Simulation summary

Hf2ZrIn3 (Cmmm)
functional: WC
density of electronic states g(E) within roughly 0.2 eV on either side of the Fermi level: 0.669 states/eV per atom

tetragonal PtLaMg (No. 129), iridium substituting for platinum, 1 in every 8 substituted
functional: SCAN
density of electronic states g(E) within roughly 0.4 eV on either side of the Fermi level: 0.626 states/eV per atom

NiLi₂O₂, (0001)-oriented film, film thickness ~10 Å
functional: PBEsol+DMFT
largest paramagnetic-state d-shell local moment at long times: 1.886 μB
maximum short-time (τ = 0) d-shell moment: 1.915 μB

ScTiIrCo (F-43m), neutral Sc-on-Ir antisite, 32-atom cell
functional: LDA
density of electronic states g(E) within roughly 0.4 eV on either side of the Fermi level: 0.876 states/eV per atom
total spin moment per cell: 0.000 μB
maximum atom-resolved spin moment: 0.000 μB

tetragonal Co₄WTi₅(1 1 0) slab (No. 123), 8.5 Å slab
functional: EAM (force field)
E_surf: 1.8 J m-2

trigonal InBP₂(112̄0) slab (No. 156), 3.6 Å slab
functional: HSE06
calculated minimum direct energy gap: 1.682 eV

Ru3PtZn (C2/c)
functional: r2SCAN
calculated band gap Eg: 0.0 eV

tetragonal OsK₂O₂Cl₄(1 0 1) slab (No. 139), 5.4 Å slab
functional: r2SCAN
ionization potential (IP): 6.4 eV

CaMgCu (Pbcm)
functional: r2SCAN
cell length a: 5.777 Å
cell length b: 7.895 Å
lattice parameter c: 6.044 Å

monoclinic Ga₇Fe₅Sc (No. 8), neutral scandium-on-gallium antisite defect (next to 5 Fe, 5 Ga and 2 Sc), supercell of 26 atoms
functional: LDA
density of electronic states g(E) within roughly 0.4 eV on either side of the Fermi level: 0.629 states/eV per atom
spin polarisation in the vicinity of the Fermi level: -18.68 %
total spin moment per cell: 17.98 μB
maximum atom-resolved spin moment: 2.364 μB

orthorhombic CuAg₃Ba₄ (No. 25), neutral carbon at an interstitial site, supercell of 32 atoms
functional: HSE06
density of electronic states g(E) within roughly 0.4 eV on either side of the Fermi level: 0.585 states/eV per atom

MgPd4Sn2 (R-3m), Ni substituting for Pd (5-fold site), 1 in 16
functional: PET-OMat-S (machine-learned potential)
energy of substitution: 0.9 eV

TiRu4Ge3 (Pmmm)
functional: PBEsol
calculated band gap Eg: 0.0 eV

tetragonal In₅NiRh₄(1 1 0) slab (No. 123), 8.8 Å slab
functional: PBEsol
vacuum work function: 4.6 eV

tetragonal Co₂RhFe (No. 119)
functional: PET-OMat-S (machine-learned potential)
wavenumber of the lowest-lying optical phonon at the Brillouin zone centre (negative if imaginary): 138.3 cm^-1

monoclinic BaCs₂I₄(0 1 0) slab (No. 12), 10.2 Å slab
functional: r2SCAN+D4
E_vac − E_CBM: 1.8 eV